| formula | space group | method | result |
|---|---|---|---|
| Zr-Ru compound Zr5Ru3 | No. 123 | r²SCAN | interband ε2 (3 eV) 19; interband ε2 (5 eV) 12 |
| Cr2MnSi | Immm | r²SCAN | elastic constant (C44) 127 GPa; elastic constant (C55) 151 GPa; elastic constant (C66) 167 GPa |
| BaY2Ge3O10 | No. 11 | r²SCAN | hole mass (at 6° from a) 5.8 m_e; hole mass (along b) 12 m_e; hole mass (at 6° from the normal to the ab plane) 20 m_e |
| Fe-Co-Rh compound Fe2CoRh6 | No. 69 | r²SCAN | largest spin moment within a sphere 3.24 μB |
| Y6GaSe2S3 | No. 12 | r²SCAN | absorption of a small sphere in water (400 to 700 nm) 26 μm²/μm³; absorption of a small sphere in water (700 to 1350 nm) 14 μm²/μm³ |
| Pd-Pt-Al compound Pd6Pt2Al | No. 136 | r²SCAN | absorption of a small sphere in water (400 to 700 nm) 17 μm²/μm³; absorption of a small sphere in water (700 to 1350 nm) 3.2 μm²/μm³ |
| Sc2Fe2Ge2C | No. 12 | r²SCAN | electrons per atom (filled shells, Ge 4p) 3.2; band centre from the Fermi level (filled shells, Ge 4p) -3.37 eV; electrons per atom (filled shells, C 2p) 3.5; band centre from the Fermi level (filled shells, C 2p) -3.68 eV |
| Cr-Pd-In compound CrPd12In3 | No. 123 | r²SCAN | volume 15.7 Å³ per atom |